Computed values

- Zn_2 cluster on Si(111):H with each top-layer Si atom bonded to one H, most stable structure located, not reacted with the substrate: DFT-PBEsol (remark: the same calculation in r2SCAN+rVV10 missed its lab check) binding energy per atom against isolated adatoms (positive if bound) 0.11 eV, energy to detach one atom as an isolated adatom 0.21 eV, energy per atom relative to the bulk metal 1.40 eV, binding energy per atom against free atoms (positive if bound) 0.18 eV
- Pd_n (n = 5) on O-precovered Ru(0001) (¼ ML O in hcp hollows, 2×2 periodicity), most stable structure located, not reacted with the substrate: DFT-PBEsol (remark: the same calculation in r2SCAN+rVV10 missed its lab check; a larger cell may hold a lower, longer shape; rests on an intact structure that is metastable against reacting with the surface) binding energy per atom against isolated adatoms (positive if bound) 0.26 eV, energy to detach one atom as an isolated adatom 0.45 eV, energy per atom relative to the bulk metal 0.52 eV, binding energy per atom against free atoms (positive if bound) 3.93 eV, energy to split into adsorbed clusters of 3 and 2 atoms 0.59 eV
- 6-atom indium nucleus on the clean α-Al2O3(0001) surface, most stable structure located, not reacted with the substrate: rev-vdW-DF2 (remark: the same calculation in r2SCAN+rVV10 missed its lab check; the flat form isn't level) binding energy per atom against isolated adatoms (positive if bound) 0.51 eV, energy to detach one atom as an isolated adatom 0.65 eV, binding energy per atom against free atoms (positive if bound) 2.10 eV, energy to split into adsorbed clusters of 4 and 2 atoms 0.58 eV, energy to split into adsorbed clusters of 3 and 3 atoms 1.51 eV
- a 6-atom Mg cluster on monolayer WSe2, lowest form found, unreacted with the surface: DFT-PBEsol (remark: the same calculation in r2SCAN+rVV10 missed its lab check; rests on an intact structure that is metastable against reacting with the surface) binding energy per atom against isolated adatoms (positive if bound) 0.49 eV, energy to detach one atom as an isolated adatom 0.67 eV, energy per atom relative to the bulk metal 0.93 eV, binding energy per atom against free atoms (positive if bound) 0.79 eV, energy to split into adsorbed clusters of 4 and 2 atoms 1.04 eV, energy to split into adsorbed clusters of 3 and 3 atoms 0.79 eV
- a 3-atom Mo cluster on bare TiN(111), ending in Ti, lowest form found, unreacted with the surface: r²SCAN+rVV10 (remark: this method missed its lab check; the program warned about an electronic state; the slab's magnetism may be an artefact) binding energy per atom against isolated adatoms (positive if bound) 0.78 eV, energy to detach one atom as an isolated adatom 0.90 eV, energy per atom relative to the bulk metal 1.23 eV, binding energy per atom against free atoms (positive if bound) 4.76 eV
- Sb_2 on graphene, most stable structure located, not reacted with the substrate: r²SCAN+rVV10 (remark: this method missed its lab check) binding energy per atom against isolated adatoms (positive if bound) 1.41 eV, energy to detach one atom as an isolated adatom 2.82 eV, binding energy per atom against free atoms (positive if bound) 1.58 eV
- a 3-atom W cluster on bare β-Si3N4(0001), lowest form found, unreacted with the surface: rev-vdW-DF2 (remark: the same calculation in r2SCAN+rVV10 missed its lab check; the surface is metastable, as it has a lower form) binding energy per atom against isolated adatoms (positive if bound) 0.24 eV, energy per atom relative to the bulk metal 1.43 eV, binding energy per atom against free atoms (positive if bound) 7.30 eV
- a 3-atom Ti cluster on bare θ-TaN(0001), ending in Ta, lowest form found, unreacted with the surface: DFT-PBEsol (remark: the same calculation in r2SCAN+rVV10 missed its lab check) binding energy per atom against isolated adatoms (positive if bound) 0.22 eV, energy to detach one atom as an isolated adatom 0.49 eV, energy per atom relative to the bulk metal -0.07 eV, binding energy per atom against free atoms (positive if bound) 5.89 eV
- iridium cluster containing 5 atoms on alpha-cristobalite SiO2(101), single silanol density 4.9 per nm², most stable structure located, not reacted with the substrate: rev-vdW-DF2 (remark: the same calculation in r2SCAN+rVV10 missed its lab check; may include a change of the surface itself; rests on an intact structure that is metastable against reacting with the surface; the flat form isn't level) binding energy per atom against isolated adatoms (positive if bound) 2.78 eV, energy to detach one atom as an isolated adatom 3.20 eV, energy per atom relative to the bulk metal 3.41 eV, binding energy per atom against free atoms (positive if bound) 4.30 eV, energy to split into adsorbed clusters of 3 and 2 atoms 4.27 eV
- a 6-atom Ni cluster on bare MgO(100), lowest form found, unreacted with the surface: rev-vdW-DF2 (remark: the same calculation in r2SCAN+rVV10 missed its lab check) binding energy per atom against isolated adatoms (positive if bound) 1.35 eV, energy to detach one atom as an isolated adatom 1.61 eV, energy per atom relative to the bulk metal 1.72 eV, energy to split into adsorbed clusters of 4 and 2 atoms 2.76 eV, energy to split into adsorbed clusters of 3 and 3 atoms 2.47 eV
- Sb_3 adsorbed on pristine β-Mo2N(001), most stable structure located, not reacted with the substrate: r²SCAN+rVV10 (remark: this method missed its lab check; the slab's magnetism may be an artefact) binding energy per atom against isolated adatoms (positive if bound) -0.65 eV, energy to detach one atom as an isolated adatom -0.19 eV, binding energy per atom against free atoms (positive if bound) 4.07 eV
- Cu3 cluster adsorbed on clean AlN(10-10), most stable structure located, not reacted with the substrate: DFT-PBEsol (remark: the same calculation in r2SCAN+rVV10 missed its lab check) binding energy per atom against isolated adatoms (positive if bound) 0.68 eV, energy to detach one atom as an isolated adatom 1.04 eV, energy per atom relative to the bulk metal 1.01 eV, binding energy per atom against free atoms (positive if bound) 3.07 eV
- a 6-atom Ni cluster on monolayer MoSe2, lowest form found, unreacted with the surface: HSE06+D3(BJ)//r²SCAN+rVV10 (remark: the same calculation in r2SCAN+rVV10 missed its lab check) binding energy per atom against isolated adatoms (positive if bound) 0.27 eV, binding energy per atom against free atoms (positive if bound) 2.39 eV
- a 5-atom Mn cluster on Cu(111), lowest form found, unreacted with the surface: DFT-PBEsol (remark: the same calculation in r2SCAN+rVV10 missed its lab check) binding energy per atom against isolated adatoms (positive if bound) 0.41 eV, energy to detach one atom as an isolated adatom 0.72 eV, binding energy per atom against free atoms (positive if bound) 3.26 eV, energy to split into adsorbed clusters of 3 and 2 atoms 1.17 eV
- Al_4 on clean tetragonal W2N(001) (β-Mo2N structure), most stable structure located, not reacted with the substrate: DFT-PBEsol (remark: the same calculation in r2SCAN+rVV10 missed its lab check; the surface is metastable, as it has a lower form) binding energy per atom against isolated adatoms (positive if bound) 0.04 eV, energy to detach one atom as an isolated adatom 0.10 eV, energy per atom relative to the bulk metal -0.74 eV, binding energy per atom against free atoms (positive if bound) 4.55 eV, energy to split into adsorbed clusters of 2 and 2 atoms 0.67 eV
- Ir_4 on one layer of hexagonal BN (h-BN), most stable structure located, not reacted with the substrate: r²SCAN+rVV10 (remark: this method missed its lab check) binding energy per atom against isolated adatoms (positive if bound) 2.75 eV, energy to detach one atom as an isolated adatom 4.12 eV, energy per atom relative to the bulk metal 3.76 eV, binding energy per atom against free atoms (positive if bound) 3.81 eV, energy to split into adsorbed clusters of 2 and 2 atoms 4.60 eV
- palladium cluster containing 3 atoms, supported on molybdenum(110), most stable structure located, not reacted with the substrate: DFT-PBEsol (remark: the same calculation in r2SCAN+rVV10 missed its lab check) binding energy per atom against isolated adatoms (positive if bound) 0.12 eV, energy to detach one atom as an isolated adatom 0.21 eV, energy per atom relative to the bulk metal -0.49 eV, binding energy per atom against free atoms (positive if bound) 4.93 eV
- tungsten cluster containing 3 atoms, supported on iridium(111), most stable structure located, not reacted with the substrate: DFT-PBEsol (remark: the same calculation in r2SCAN+rVV10 missed its lab check) binding energy per atom against isolated adatoms (positive if bound) 0.30 eV, energy to detach one atom as an isolated adatom 1.16 eV, energy per atom relative to the bulk metal 1.43 eV, binding energy per atom against free atoms (positive if bound) 7.71 eV
- In3 cluster adsorbed on monolayer MoS2, most stable structure located, not reacted with the substrate: r²SCAN+rVV10 (remark: this method missed its lab check) binding energy per atom against isolated adatoms (positive if bound) 0.24 eV, energy to detach one atom as an isolated adatom 0.54 eV, binding energy per atom against free atoms (positive if bound) 1.58 eV
- Ag_5/WC(0001)-W (clean surface, W-terminated), most stable structure located, not reacted with the substrate: r²SCAN+rVV10 (remark: this method missed its lab check) binding energy per atom against isolated adatoms (positive if bound) 0.04 eV, energy per atom relative to the bulk metal 0.02 eV, binding energy per atom against free atoms (positive if bound) 3.15 eV, energy to split into adsorbed clusters of 3 and 2 atoms 0.36 eV
- Ta_n cluster (n = 4) adsorbed on a 1T-phase HfS2 monolayer, most stable structure located, not reacted with the substrate: rev-vdW-DF2 (remark: the same calculation in r2SCAN+rVV10 missed its lab check; rests on an intact structure that is metastable against reacting with the surface) binding energy per atom against isolated adatoms (positive if bound) 0.38 eV, energy per atom relative to the bulk metal 2.40 eV, binding energy per atom against free atoms (positive if bound) 5.85 eV, energy to split into adsorbed clusters of 2 and 2 atoms 3.20 eV
- supported Mo_4 cluster on bare m-HfO2(-111), most stable structure located, not reacted with the substrate: r²SCAN+rVV10 (remark: this method missed its lab check; rests on an intact structure that is metastable against reacting with the surface) binding energy per atom against isolated adatoms (positive if bound) 2.22 eV, energy to detach one atom as an isolated adatom 3.16 eV
- a 6-atom Ag cluster on bare ZrN(100), lowest form found, unreacted with the surface: DFT-PBEsol (remark: the same calculation in r2SCAN+rVV10 missed its lab check; a larger cell may hold a lower, longer shape) binding energy per atom against isolated adatoms (positive if bound) 0.46 eV, energy to detach one atom as an isolated adatom 0.80 eV, energy per atom relative to the bulk metal 0.69 eV, binding energy per atom against free atoms (positive if bound) 2.40 eV, energy to split into adsorbed clusters of 4 and 2 atoms 1.06 eV, energy to split into adsorbed clusters of 3 and 3 atoms 1.50 eV
- 4-atom Cu cluster on bare hexagonal La2O3(0001), most stable structure located, not reacted with the substrate: rev-vdW-DF2 (remark: the same calculation in r2SCAN+rVV10 missed its lab check) binding energy per atom against isolated adatoms (positive if bound) 1.18 eV, energy to detach one atom as an isolated adatom 1.81 eV, energy per atom relative to the bulk metal 1.34 eV, binding energy per atom against free atoms (positive if bound) 2.26 eV, energy to split into adsorbed clusters of 2 and 2 atoms 1.28 eV